compound; symmetry; system; theory; remark; result
InGaZnO4; P2/m, no. 10; Pt substitutional on Ga, ordered rows of gallium and zinc, defect charge -1; DFT (r2SCAN); -; "q_Bader(O) averaged over 2 atoms 2.0 Å from the defect center -1.18 e; q_Bader(O) averaged over 2 atoms 2.1 Å from the defect center -1.17 e; QTAIM charge of a single O atom 2.7 Å away from the defect centre -1.27 e; q_Bader(Zn) averaged over 2 atoms 2.9 Å from the defect center 1.33 e; q_Bader(Zn) averaged over 2 atoms 3.0 Å from the defect center 1.34 e; QTAIM charge of a single Ga atom 3.2 Å away from the defect centre 1.93 e"
amorphous SiO2 with 2.1 OSiMe3 and 2.1 OH per nm²; -; "O atom (in C2H4O2; bonded to C, and to Si of the surface) of reacted acetic acid (turned into C3H7O2 (with CH3 from the slab, on Si)), surface coverage 0.69 nm⁻²"; r2SCAN on r2SCAN+rVV10 geometries; "one small patch, and a learned potential made the glass; the surface is metastable, as it has a lower form; other products may be lower"; "Bader effective charge of oxygen in the ground state -1.41 e; Bader atomic charge q(O) in the core-hole final state, hole charge counted -0.80 e; number of electrons gained by the adsorbate on core-hole formation from Bader analysis, which overestimates the charge transfer 0.31"
sapphire (Al2O3); -; complex formed by a native O interstitial and a native O interstitial, charge -2, atom: O with 4 Al at 1.86 to 1.91 Å and 5 O at 2.22 to 2.39 Å, part of the defect; DFT (r2SCAN); -; "ground-state partial charge on oxygen from Bader analysis -1.65 e; shift in the QTAIM atomic charge of O from its value in the defect-free crystal 0.02 e"
clean (110) surface of NiAl; -; "O atom (in OH; bonded to H, and to Al and Ni of the surface; donating an H bond to O) of reacted acetic acid (split into C2H3O (on Al and Ni) and OH (on Al and Ni)), surface coverage 1.08 nm⁻²"; r2SCAN on r2SCAN+rVV10 geometries; other products may be lower; "Bader effective charge of oxygen in the ground state -1.41 e; Bader atomic charge q(O) in the core-hole final state, hole charge counted -0.93 e; number of electrons gained by the adsorbate on core-hole formation from Bader analysis, which overestimates the charge transfer 0.44"
Pd2Si; P-62m, no. 189; O trapped at a vacancy of Si, the lowest of the inequivalent Si sites, O next to 1 Si, host Si displaced off the lattice sites; DFT (r2SCAN); -; "Bader charge on O -1.29 e; oxygen atomic volume V from Bader partitioning 11.3 Å³"
TiN(001)/m-HfO2(010)/TiN(001) stack with 3.7 extra O atoms per nm²; -; "added O atom (bonded to 2 Hf at 2.03 to 2.17 Å and 2 Ti at 2.07 to 2.51 Å; 2.0 Å into the monoclinic HfO2(010) from the electrode's outer plane) at interstitial O (2.0 Å into the monoclinic HfO2(010) from the electrode's outer plane) in a stack"; DFT (r2SCAN); "one small model of the interface; includes a wider rearrangement of the stack"; "Bader atomic charge QB(O) in the electronic ground state -1.31 e; number of extra electrons on the core-ionised atom in bands within approximately 1 eV of the Fermi level 0.00"
bare β-Si3N4(0001); -; O atom (bonded to O, and to Si of the surface) of intact adsorbed O2, coverage 0.67 per nm²; r2SCAN on r2SCAN+rVV10 geometries; "the surface is metastable, as it has a lower form; at best metastable, as a reacted form is lower; less sure, as electrons probably drifted into a level that the hole pulls down"; "Bader atomic charge q(O) in the core-hole final state, hole charge counted -0.51 e; number of electrons gained by the adsorbate on core-hole formation from Bader analysis, which overestimates the charge transfer 0.59"
HfZrO4; Pc; Al on Hf's site next to C on O's site, polar orthorhombic phase, Hf and Zr in alternate (001) planes, charge +3, on the O site with 2 Hf at 2.04 to 2.13 Å and 1 Zr at 2.17 Å; DFT (r2SCAN); -; "QTAIM charge of a single O atom 3.0 Å away from the defect centre -1.32 e; QTAIM charge of a single O atom 3.4 Å away from the defect centre -1.32 e; q_Bader(Zr) averaged over 2 atoms 3.5 Å from the defect center 2.66 e; QTAIM charge of a single Hf atom 3.6 Å away from the defect centre 2.62 e; q_Bader(Zr) averaged over 2 atoms 3.7 Å from the defect center 2.69 e; q_Bader(O) averaged over 2 atoms 3.7 Å from the defect center -1.36 e"
B4 ZnO; -; complex formed by a Ga substitutional on Zn and a Sn substitutional on Zn, charge +1, atom: O with 1 Ga at 1.84 Å and 2 Zn at 2.00 Å, 1.8 Å from the defect; DFT (r2SCAN); -; "ground-state partial charge on oxygen from Bader analysis -1.30 e; shift in the QTAIM atomic charge of O from its value in the defect-free crystal -0.03 e"
baddeleyite-type HfO2; -; Cu substitutional on Hf, charge -3, atom: O with 2 Hf at 1.95 to 2.02 Å and 1 Cu at 1.97 Å, 2.0 Å from the defect; DFT (r2SCAN); -; "ground-state partial charge on oxygen from Bader analysis -1.25 e; shift in the QTAIM atomic charge of O from its value in the defect-free crystal 0.05 e"
clean Ge(100)-p(2×2) surface with asymmetric dimers; -; O atom (bonded to H and C, and to Ge of the surface) of intact adsorbed MeOH, surface coverage 0.78 nm⁻²; r2SCAN on r2SCAN+rVV10 geometries; less sure, as electrons probably drifted into a level that the hole pulls down; "Bader atomic charge q(O) in the core-hole final state, hole charge counted -0.78 e; number of electrons gained by the adsorbate on core-hole formation from Bader analysis, which overestimates the charge transfer 0.28"
hydroxylated rutile SnO2(110), with 4.7 terminal OH and 4.7 bridging OH per nm²; -; "O atom (in ClMoO2; bonded to Mo; accepting an H bond from O; one of 2 alike) of the adsorbed product of the step O-H* + MoO2Cl2 → O-MoO2Cl* + HCl, surface coverage 0.78 nm⁻²"; r2SCAN on r2SCAN+rVV10 geometries; the product may have lower forms; "Bader effective charge of oxygen in the ground state -0.91 e; Bader atomic charge q(O) in the core-hole final state, hole charge counted -0.58 e; number of electrons gained by the adsorbate on core-hole formation from Bader analysis, which overestimates the charge transfer 0.28"
Cl-terminated Si(100)-(2×1) (one Cl per dimer atom); -; "O atom (bonded to Ru, and to Si of the surface; one of 2 alike) of intact adsorbed RuO4, surface coverage 0.85 nm⁻²"; r2SCAN on r2SCAN+rVV10 geometries; "at best metastable, as a reacted form is lower; a bond of the surface opens"; Bader effective charge of oxygen in the ground state -1.18 e
pristine monoclinic ZrO2(-111); -; "surface O atom (bonded to O and 3 Zr; 2.5 Å below the adsorbate-free surface's top heavy atom; O-O 1.48 Å, O-Zr 2.21 to 2.28 Å) beside reacted F2 (split into 2 × F (on Zr)), surface coverage 0.75 nm⁻²"; r2SCAN on r2SCAN+rVV10 geometries; other products may be lower; Bader effective charge of oxygen in the ground state -0.72 e
bare Rh(111); -; O atom (bonded to H and C, and to Rh of the surface) of intact adsorbed CF3COOH, coverage 1.01 per nm²; r2SCAN on r2SCAN+rVV10 geometries; -; "Bader effective charge of oxygen in the ground state -1.09 e; Bader atomic charge q(O) in the core-hole final state, hole charge counted -0.78 e; number of electrons gained by the adsorbate on core-hole formation from Bader analysis, which overestimates the charge transfer 0.59"
clean (10-10) surface of GaN; -; "O atom (in Cl2MoO2; bonded to Mo, and to Ga of the surface) of reacted MoO2Cl2 (split into ClMoO2 (on Ga and N) and Cl (on Ga)), surface coverage 1.01 nm⁻²"; r2SCAN on r2SCAN+rVV10 geometries; "other products may be lower; less sure, as electrons probably drifted into a level that the hole pulls down"; "Bader atomic charge q(O) in the core-hole final state, hole charge counted -0.66 e; number of electrons gained by the adsorbate on core-hole formation from Bader analysis, which overestimates the charge transfer 0.39"